{"formula": "film of hexagonal PdTe(0001) on monoclinic InTaO4(010)", "xc": "r2SCAN+rVV10", "shortest nearest-neighbor distance across the interface [Å]": 2.82}
{"formula": "film of bct In(101) on cubic Ge(111), coincidence cell 3", "xc": "r2SCAN+rVV10", "shortest nearest-neighbor distance across the interface [Å]": 2.75, "interface dipole potential [eV]": -1.01}
{"formula": "film of face-centered cubic Pt(111) on NaCl-type LuN(100)", "xc": "r2SCAN+rVV10", "shortest nearest-neighbor distance across the interface [Å]": 2.18, "interface dipole potential [eV]": 2.59}
{"formula": "film of face-centered cubic Au(100) on cubic GaSb(100), coincidence cell 4", "xc": "r2SCAN+rVV10", "shortest nearest-neighbor distance across the interface [Å]": 2.48}
{"formula": "Pm-3m KMgF3(100) on Fd-3m C(100), fit 2", "xc": "r2SCAN+rVV10", "shortest nearest-neighbor distance across the interface [Å]": 1.39, "interface dipole potential [eV]": -0.827}
{"formula": "P63/mmc NbSe2(0001) on Pnma NiSi(111)", "xc": "r2SCAN+rVV10", "shortest nearest-neighbor distance across the interface [Å]": 2.21}
{"formula": "P6/mmm ZrB2(10-11) on Fm-3m MgO(100), fit 2", "xc": "r2SCAN+rVV10", "shortest nearest-neighbor distance across the interface [Å]": 2.34, "interface dipole potential [eV]": 1.50}
{"formula": "film of hexagonal Ta2GaC(0001) on hexagonal AlN(0001)A", "xc": "r2SCAN+rVV10", "shortest nearest-neighbor distance across the interface [Å]": 2.08, "interface dipole potential [eV]": 0.0991}
{"formula": "film of tetragonal Ti2N(110) on orthorhombic AlGaN2(100) [wurtzite (11-20)]", "xc": "r2SCAN+rVV10", "shortest nearest-neighbor distance across the interface [Å]": 1.96, "interface dipole potential [eV]": -0.805}
{"formula": "film of monoclinic TaSb2(001) on cubic CdS(110)", "xc": "r2SCAN+rVV10", "shortest nearest-neighbor distance across the interface [Å]": 2.41, "interface dipole potential [eV]": -0.729}
{"formula": "film of hexagonal C(0001) on cubic antiperovskite K3OI(100)", "xc": "r2SCAN+rVV10", "shortest nearest-neighbor distance across the interface [Å]": 3.13, "interface dipole potential [eV]": 2.07}
{"formula": "film of D019 Ti3Al(0001) on cubic SiGe(110)", "xc": "r2SCAN+rVV10", "shortest nearest-neighbor distance across the interface [Å]": 2.50, "interface dipole potential [eV]": -0.383}
{"formula": "film of TaN(10-11) [P-62m] on antiferroelectric PbZrO3(011)", "xc": "r2SCAN+rVV10", "shortest nearest-neighbor distance across the interface [Å]": 1.97, "interface dipole potential [eV]": 0.343}
{"formula": "film of rutile-type RuO2(100) on tetragonal ZnF2(100), coincidence cell 4", "xc": "r2SCAN+rVV10", "shortest nearest-neighbor distance across the interface [Å]": 1.96, "interface dipole potential [eV]": -0.955}
{"formula": "film of orthorhombic Cr3C2(101) on tetragonal GeO2(110)", "xc": "r2SCAN+rVV10", "shortest nearest-neighbor distance across the interface [Å]": 1.94, "interface dipole potential [eV]": -0.948}
{"formula": "film of B2 TbZn(110) on orthorhombic AlGaN2(100) [wurtzite (11-20)]", "xc": "r2SCAN+rVV10", "shortest nearest-neighbor distance across the interface [Å]": 2.17, "interface dipole potential [eV]": -0.850}
{"formula": "film of cubic Co2MnSi(110) on orthorhombic SrHfO3(001)", "xc": "r2SCAN+rVV10", "shortest nearest-neighbor distance across the interface [Å]": 1.89, "interface dipole potential [eV]": 1.41}
{"formula": "film of bct In(001) on cubic SiGe(110)", "xc": "r2SCAN+rVV10", "shortest nearest-neighbor distance across the interface [Å]": 2.63, "interface dipole potential [eV]": -0.957}
{"formula": "film of tetragonal Ti5Se4(100) on trirutile ZnSb2O6(101)", "xc": "r2SCAN+rVV10", "shortest nearest-neighbor distance across the interface [Å]": 1.71, "interface dipole potential [eV]": -2.51}
{"formula": "film of cubic V3Sn(110) on perovskite KTaO3(110)", "xc": "r2SCAN+rVV10", "shortest nearest-neighbor distance across the interface [Å]": 1.92, "interface dipole potential [eV]": -0.164}
{"formula": "film of cubic RhSi(100) on tetragonal SnO2(100), coincidence cell 3", "xc": "r2SCAN+rVV10", "shortest nearest-neighbor distance across the interface [Å]": 1.65, "interface dipole potential [eV]": -1.55}
{"formula": "film of α-Al(111) on monoclinic La2SiO5(100)", "xc": "r2SCAN+rVV10", "shortest nearest-neighbor distance across the interface [Å]": 1.83, "interface dipole potential [eV]": 2.32}
{"formula": "film of orthorhombic Nb2B3(010) on hexagonal AlN(10-10)", "xc": "r2SCAN+rVV10", "shortest nearest-neighbor distance across the interface [Å]": 2.44, "interface dipole potential [eV]": 0.855}
{"formula": "film of trigonal GeO2(10-10) on trigonal AlPO4(10-10)", "xc": "r2SCAN+rVV10", "shortest nearest-neighbor distance across the interface [Å]": 1.70}